DFT results

We ran AM05 on LaAuAl3 (I4mm) and found that its volume is 20 Å³/atom.

When RuCo3Si8 (Cmmm) is calculated with PET-OMat-S (machine-learned potential) (remark: without LO-TO splitting), the highest-frequency Γ mode without LO–TO splitting is 346 cm⁻¹.

We ran RPBE on LaFeO2S (P4/mmm) and found that its total magnetic moment per atom is 0.7 μ_B/atom.

When VFeP2O8 (P21/m) is calculated with PBE+U, the maximum local spin moment is 4.330 μB.

We ran DFT-PBE on AgCo3InBi (P-6m2) and found that its near-E_F spin polarization is -71.69 % and its maximum local spin moment is 1.480 μB.

When Be12V (I4/mmm) is measured, the density is 2.35 g/cm³ and a = 7.251, c = 4.186 Å (X-ray diffraction). When Be12V (I4/mmm) is calculated with DFT-PBE, the calculated density is 2.420 g/cm³, the average nearest-neighbor distance is 2.156 Å, the lattice parameter a is 7.244 Å, the lattice parameter c is 4.159 Å and the average distance from the V site to its 20 nearest neighbors is 2.645 Å.

When tetragonal scheelite BiVO4 is calculated with WC, the calculated E_gap is 2.1 eV.

When SnSi5C6 (P31m) is calculated with DFT-PBEsol, the volume is 11 Å³/atom.

When LaBiGa2O6 (R32) is calculated with DFT-PBEsol, the calculated minimum direct band gap is 2.394 eV.

We ran r2SCAN+SOC on PaIr3 (Pm-3m) ((001) biaxial strain, ε = -2.4%) and found that its electronic DOS in a window of about ±0.2 eV centered on the Fermi energy is 0.432 states/eV per atom, its mean carrier speed at the Fermi energy is 6.329 10⁵ m/s, its strain-induced change in total energy is 30.13 meV/atom and its average in-plane normal stress (+ tensile, − compressive) is -12.54 GPa.

When CoNi3Si8 (C2/m) (+1.5% [010] uniaxial strain) is calculated with DFT-PBEsol, the volume is 13 Å³/atom.

When In4S3Se3 (R32) (-3.6% biaxial strain in the (10-10) plane) is calculated with DFT-r2SCAN, the calculated E_gap is 0.5 eV.